1. PtBiSb in R3, In replacing Sb (In_Sb) (site 2 of 2), on 1 of 8 sublattice sites: PBEsol unit-cell edge length a 9.343 Å, cell parameter along the c axis 11.39 Å, average bond length at the dopant site (4 nearest neighbors) 2.763 Å, volume change per atom 0.179 %
2. wurtzite boron nitride, O replacing N (O_N), on 1 of 18 sublattice sites: PBE unit-cell edge length a 2.561 Å, cell parameter along the c axis 4.231 Å, average bond length at the dopant site (4 nearest neighbors) 1.679 Å, volume change per atom 0.706 %
3. CrSiTe3 in R-3, Ga substituting for Si, 1 in 6: PBE+D3(BJ) unit-cell edge length a 6.786 Å, cell parameter along the c axis 19.25 Å, average bond length at the dopant site (4 nearest neighbors) 2.554 Å, volume change per atom -1.628 %
4. W₂C (ditungsten carbide) in P-31m, S replacing C (S_C) (site 1 of 2), on 1 of 9 sublattice sites: PBE unit-cell edge length a 5.346 Å, cell parameter along the c axis 4.734 Å, average bond length at the dopant site (6 nearest neighbors) 2.338 Å, volume change per atom 3.175 %
5. TiIrO₄ in Cmmm, Rh replacing Ir (Rh_Ir), on 1 of 4 sublattice sites: PBEsol unit-cell edge length a 6.415 Å, lattice parameter b 6.453 Å, cell parameter along the c axis 3.051 Å, average bond length at the dopant site (6 nearest neighbors) 1.976 Å, volume change per atom -0.475 %
6. L11 silver antimony telluride, Mg replacing Ag (Mg_Ag), on 1 of 7 sublattice sites: r2SCAN unit-cell edge length a 4.352 Å, cell parameter along the c axis 20.89 Å, average bond length at the dopant site (6 nearest neighbors) 2.969 Å, volume change per atom 0.840 %
7. LiTiO₂ in I4₁/amd: PBE unit-cell edge length a 4.068 Å, cell parameter along the c axis 8.500 Å, mass per unit volume 4.099 g/cm3, nearest-neighbor distance averaged over all atoms 2.034 Å, shortest interatomic distance 2.034 Å [experiment: LiTiO2 (Fm-3m): density 3.8 g/cm³ (powder, cubic, disordered Li and Ti)]
8. CuAu-ordered Ga2PAs in P-4m2: PBE unit-cell edge length a 3.975 Å, cell parameter along the c axis 5.627 Å, mass per unit volume 4.582 g/cm3, nearest-neighbor distance averaged over all atoms 2.421 Å, avg. distance from Ga to its 4 NNs 2.435 Å
9. calcite-type aluminum orthoborate, Ge replacing B (Ge_B), on 1 of 8 sublattice sites: PBEsol unit-cell edge length a 4.538 Å, cell parameter along the c axis 13.82 Å, average bond length at the dopant site (3 nearest neighbors) 1.785 Å, volume change per atom 3.465 %
10. GaAlAsSb in Pmm2, Hg replacing Ga (Hg_Ga), on 1 of 8 sublattice sites: PBEsol unit-cell edge length a 4.165 Å, lattice parameter b 4.174 Å, cell parameter along the c axis 5.986 Å, average bond length at the dopant site (4 nearest neighbors) 2.679 Å, volume change per atom 0.832 %
11. GeBiSb3Se7 in P3m1: r2SCAN+rVV10 unit-cell edge length a 4.040 Å, cell parameter along the c axis 22.60 Å
12. ordered Mg₀.₅Hg₀.₅S in P-4m2: PBE unit-cell edge length a 4.156 Å, cell parameter along the c axis 5.759 Å